Computed values

Sr2PbMnO6 (P-3m1) was studied in rVV10+U (remark: not the ground state), where its harmonic mean of the directional hole effective masses equals 1.834 m₀ and its maximum local spin moment equals 2.981 μB.

NbVO5 (Cm) was studied in rSCAN, where its harmonic mean of the directional hole effective masses equals 2.052 m₀.

Within r²SCAN, orthorhombic Sn2ScKO6 (Amm2) is found to have a harmonic mean of the directional hole effective masses of 1.636 m₀.

Within PBE, a sheet of Bi2Sb4Te9 (strained -2% along both in-plane axes) is found to have a harmonic mean of the directional hole effective masses of 0.264 m₀, an energy difference ΔE with respect to the unstrained lattice of 6.078 meV/atom and an average in-plane stress (tensile positive) of -1.530 N/m.

tetragonal TiHfPb2O6 (P4mm) was studied in PBEsol, where its harmonic mean of the directional hole effective masses equals 0.520 m₀ and its energy per atom referenced to the P4/mmm structure equals -37.84 meV/atom.

6H-SiC (P63mc) (+0.8% biaxial strain in the (0001) plane) was studied in PBEsol, where its harmonic mean of the directional hole effective masses equals 0.610 m₀. Experimentally, SiC (6H, P63mc) has a hole mass of 1 m_e (p-type, Hall measurements).

Within rev-vdW-DF2, tetragonal Sn3MgO4 (P4mm) (0.5 GPa) is found to have a harmonic mean of the directional hole effective masses of 0.969 m₀.

Within PBE+U, trigonal GaCu2ScO4 (P-3m1) (remark: doubtful) is found to have a harmonic mean of the directional hole effective masses of 3.152 m₀.

Within r²SCAN, aluminium nitride (AlN) (+0.8% uniaxial strain parallel to [0001]) is found to have a harmonic mean of the directional hole effective masses of 0.718 m₀, an energy difference ΔE with respect to the unstrained lattice of 0.664 meV/atom and a uniaxial stress (tension positive) of 2.830 GPa.

Within LDA, orthorhombic Al2PAs (Pmn21) (remark: doubtful) is found to have a harmonic mean of the directional hole effective masses of 0.445 m₀.

rhombohedral Ga2Sc2YN5 (R3m) (at the lattice parameters of YSc2In2N5) was studied in PBE, where its harmonic mean of the directional hole effective masses equals 0.635 m₀.

tetragonal ZrHf2Sr3O9 (P4/mmm) (-3% isotropic strain within the (001) plane) was studied in r²SCAN, where its harmonic mean of the directional hole effective masses equals 1.245 m₀, its energy difference ΔE with respect to the unstrained lattice equals 36.26 meV/atom and its mean in-plane stress (negative in compression) equals -14.57 GPa.

Within PBE, rhombohedral NbTaLi2O6 (R3) is found to have a harmonic mean of the directional hole effective masses of 1.905 m₀.

Within r²SCAN+rVV10, HfGeTi2S8 (Pmm2) is found to have a harmonic mean of the directional hole effective masses of 0.414 m₀.

Sc2In3AlN6 (P2/m) was studied in vdW-DF (remark: doubtful), where its harmonic mean of the directional hole effective masses equals 0.670 m₀.

Within PBE, Ca2ZrTiO6 (P4/mmm) (remark: doubtful) is found to have a harmonic mean of the directional hole effective masses of 1.504 m₀.

rhombohedral Hg3Mg3BeSe7 (R3m) (at the lattice parameters of BeMg3Hg3S7) was studied in PBEsol+D3(BJ), where its harmonic mean of the directional hole effective masses equals 0.225 m₀.

Within PBEsol, rutile TiO2 (P42/mnm) (-2% biaxial strain in the (001) plane) is found to have a harmonic mean of the directional hole effective masses of 1.917 m₀, an energy difference ΔE with respect to the unstrained lattice of 10.63 meV/atom and a mean in-plane stress (negative in compression) of -7.889 GPa. As measured, unstrained TiO2 (anatase, I41/amd) has a hole mass of 0.8 m_e (298 K).

orthorhombic La3Si2N3O4 (Immm) (+1.5% isotropic strain within the (001) plane) was studied in revTPSS, where its harmonic mean of the directional hole effective masses equals 0.941 m₀.

cassiterite (tin(IV) oxide) was studied in LDA, where its harmonic mean of the directional hole effective masses equals 1.338 m₀.

Within PBEsol, tetragonal BiNaSSe (I41md) (-1.5% isotropic strain within the (110) plane) is found to have a harmonic mean of the directional hole effective masses of 0.128 m₀, an energy difference ΔE with respect to the unstrained lattice of 2.872 meV/atom and a mean in-plane stress (negative in compression) of -1.161 GPa.

Within PBEsol, rhombohedral Zn3Cd3MgSe7 (R3m) (+3% isotropic strain within the (0001) plane) is found to have a harmonic mean of the directional hole effective masses of 1.136 m₀, an energy difference ΔE with respect to the unstrained lattice of 12.36 meV/atom and a mean in-plane stress (negative in compression) of 2.660 GPa.

A sheet of GeBi2Te4 (+2% uniaxial strain along a shortest lattice vector, other dimensions held) was studied in PW91, where its harmonic mean of the directional hole effective masses equals 0.611 m₀.

Within PBE, ScBiAlInO6 (R3) is found to have a harmonic mean of the directional hole effective masses of 2.540 m₀.